Simulation summary

Compound	Symmetry	Method	Result
Ca2TiSn2O8	C2/m	r2SCAN	Ca a-axis RMS displacement at 298 K 0.075 Å; root-mean-square displacement of calcium atoms along b at 298 K 0.077 Å; u_rms,∥c(Ca, 298 K) 0.089 Å; Ti a-axis RMS displacement at 298 K 0.081 Å; root-mean-square displacement of titanium atoms along b at 298 K 0.078 Å; u_rms,∥c(Ti, 298 K) 0.067 Å
AgAl5Se8	P-42m	r2SCAN+rVV10	u_rms,∥c(Ag, 298 K) 0.144 Å; u_rms of Ag perpendicular to c at 298 K 0.169 Å; u_rms,∥c(Al, 298 K) 0.110 Å; u_rms of Al perpendicular to c at 298 K 0.102 Å; u_rms,∥c(Se, 298 K) 0.106 Å; u_rms of Se perpendicular to c at 298 K 0.107 Å
Ga₇AlO₁₂	#2	r2SCAN	Ga a-axis RMS displacement at 298 K 0.063 Å; root-mean-square displacement of gallium atoms along b at 298 K 0.063 Å; u_rms,∥c(Ga, 298 K) 0.062 Å; Al a-axis RMS displacement at 298 K 0.061 Å; root-mean-square displacement of aluminum atoms along b at 298 K 0.062 Å; u_rms,∥c(Al, 298 K) 0.063 Å
Ti5VC6	C2/m	r2SCAN	C a-axis RMS displacement at 298 K 0.057 Å; root-mean-square displacement of carbon atoms along b at 298 K 0.057 Å; u_rms,∥c(C, 298 K) 0.057 Å
Ba₂YFe₃O₈	#123	r2SCAN+U	u_rms,∥c(O, 298 K) 0.087 Å; u_rms of O perpendicular to c at 298 K 0.078 Å
Ba₂GeSe₄	#11	r2SCAN+rVV10	Se a-axis RMS displacement at 298 K 0.132 Å; root-mean-square displacement of selenium atoms along b at 298 K 0.143 Å; u_rms,∥c(Se, 298 K) 0.120 Å
Ti₃Sn₇O₂₀	#65	r2SCAN	Ti a-axis RMS displacement at 298 K 0.066 Å; root-mean-square displacement of titanium atoms along b at 298 K 0.069 Å; u_rms,∥c(Ti, 298 K) 0.056 Å; Sn a-axis RMS displacement at 298 K 0.059 Å; root-mean-square displacement of tin atoms along b at 298 K 0.060 Å; u_rms,∥c(Sn, 298 K) 0.049 Å
LiYSiO₄	#14	r2SCAN	Li a-axis RMS displacement at 298 K 0.116 Å; root-mean-square displacement of lithium atoms along b at 298 K 0.091 Å; u_rms,∥c(Li, 298 K) 0.124 Å; Y a-axis RMS displacement at 298 K 0.064 Å; root-mean-square displacement of yttrium atoms along b at 298 K 0.066 Å; u_rms,∥c(Y, 298 K) 0.065 Å
Ga4SnSb2Se	I-42m	r2SCAN+rVV10	u_rms,∥c(Ga, 298 K) 0.113 Å; u_rms of Ga perpendicular to c at 298 K 0.113 Å; u_rms,∥c(Sn, 298 K) 0.109 Å; u_rms of Sn perpendicular to c at 298 K 0.107 Å; u_rms,∥c(Sb, 298 K) 0.103 Å; u_rms of Sb perpendicular to c at 298 K 0.104 Å
Y₄SnTe₄	#12	r2SCAN+rVV10	Te a-axis RMS displacement at 298 K 0.096 Å; root-mean-square displacement of tellurium atoms along b at 298 K 0.095 Å; u_rms,∥c(Te, 298 K) 0.097 Å
CuInSiTe₄	#82	r2SCAN+rVV10	u_rms,∥c(Te, 298 K) 0.119 Å; u_rms of Te perpendicular to c at 298 K 0.115 Å
BaLa₂WO₇	#14	r2SCAN	Ba a-axis RMS displacement at 298 K 0.086 Å; root-mean-square displacement of barium atoms along b at 298 K 0.095 Å; u_rms,∥c(Ba, 298 K) 0.085 Å; La a-axis RMS displacement at 298 K 0.076 Å; root-mean-square displacement of lanthanum atoms along b at 298 K 0.071 Å; u_rms,∥c(La, 298 K) 0.071 Å
ZnCoSi₂O₆	#15	r2SCAN+U	Si a-axis RMS displacement at 298 K 0.065 Å; root-mean-square displacement of silicon atoms along b at 298 K 0.071 Å; u_rms,∥c(Si, 298 K) 0.062 Å; O a-axis RMS displacement at 298 K 0.082 Å; root-mean-square displacement of oxygen atoms along b at 298 K 0.094 Å; u_rms,∥c(O, 298 K) 0.080 Å
ZnInGaO₄	#63	r2SCAN	Zn a-axis RMS displacement at 298 K 0.103 Å; root-mean-square displacement of zinc atoms along b at 298 K 0.073 Å; u_rms,∥c(Zn, 298 K) 0.079 Å; In a-axis RMS displacement at 298 K 0.072 Å; root-mean-square displacement of indium atoms along b at 298 K 0.065 Å; u_rms,∥c(In, 298 K) 0.061 Å
Cd₂P₃I	#15	r2SCAN	Cd a-axis RMS displacement at 298 K 0.116 Å; root-mean-square displacement of cadmium atoms along b at 298 K 0.117 Å; u_rms,∥c(Cd, 298 K) 0.129 Å; P a-axis RMS displacement at 298 K 0.093 Å; root-mean-square displacement of phosphorus atoms along b at 298 K 0.090 Å; u_rms,∥c(P, 298 K) 0.089 Å
Rb₂K₂HgSb₂	#166	r2SCAN+rVV10	u_rms,∥c(Rb, 298 K) 0.258 Å; u_rms of Rb perpendicular to c at 298 K 0.173 Å; u_rms,∥c(K, 298 K) 0.172 Å; u_rms of K perpendicular to c at 298 K 0.195 Å; u_rms,∥c(Hg, 298 K) 0.149 Å; u_rms of Hg perpendicular to c at 298 K 0.172 Å
Ba₃Mo₂O₉	#167	r2SCAN	u_rms,∥c(Ba, 298 K) 0.122 Å; u_rms of Ba perpendicular to c at 298 K 0.101 Å; u_rms,∥c(Mo, 298 K) 0.094 Å; u_rms of Mo perpendicular to c at 298 K 0.103 Å; u_rms,∥c(O, 298 K) 0.129 Å; u_rms of O perpendicular to c at 298 K 0.107 Å
SrCa₄O₅	#12	r2SCAN	Sr a-axis RMS displacement at 298 K 0.070 Å; root-mean-square displacement of strontium atoms along b at 298 K 0.069 Å; u_rms,∥c(Sr, 298 K) 0.069 Å; Ca a-axis RMS displacement at 298 K 0.072 Å; root-mean-square displacement of calcium atoms along b at 298 K 0.073 Å; u_rms,∥c(Ca, 298 K) 0.073 Å
alpha-LiGaO2	R-3m	r2SCAN	u_rms,∥c(Li, 298 K) 0.104 Å; u_rms of Li perpendicular to c at 298 K 0.126 Å; u_rms,∥c(Ga, 298 K) 0.071 Å; u_rms of Ga perpendicular to c at 298 K 0.055 Å; u_rms,∥c(O, 298 K) 0.071 Å; u_rms of O perpendicular to c at 298 K 0.066 Å
Ge(SeO₃)₂	#14	r2SCAN	O a-axis RMS displacement at 298 K 0.092 Å; root-mean-square displacement of oxygen atoms along b at 298 K 0.100 Å; u_rms,∥c(O, 298 K) 0.099 Å
baddeleyite-type ScOF	-	r2SCAN	Sc a-axis RMS displacement at 298 K 0.061 Å; root-mean-square displacement of scandium atoms along b at 298 K 0.060 Å; u_rms,∥c(Sc, 298 K) 0.063 Å; O a-axis RMS displacement at 298 K 0.077 Å; root-mean-square displacement of oxygen atoms along b at 298 K 0.065 Å; u_rms,∥c(O, 298 K) 0.067 Å
Cu₃AsSe₂S₂	#5	r2SCAN	Cu a-axis RMS displacement at 298 K 0.124 Å; root-mean-square displacement of copper atoms along b at 298 K 0.125 Å; u_rms,∥c(Cu, 298 K) 0.124 Å; As a-axis RMS displacement at 298 K 0.090 Å; root-mean-square displacement of arsenic atoms along b at 298 K 0.090 Å; u_rms,∥c(As, 298 K) 0.090 Å
CaFeSn(PO4)3	R3c	r2SCAN+U	u_rms,∥c(Ca, 298 K) 0.068 Å; u_rms of Ca perpendicular to c at 298 K 0.118 Å; u_rms,∥c(Fe, 298 K) 0.064 Å; u_rms of Fe perpendicular to c at 298 K 0.076 Å; u_rms,∥c(Sn, 298 K) 0.058 Å; u_rms of Sn perpendicular to c at 298 K 0.068 Å
LiBa₃SbO₆	#167	r2SCAN	u_rms,∥c(O, 298 K) 0.116 Å; u_rms of O perpendicular to c at 298 K 0.106 Å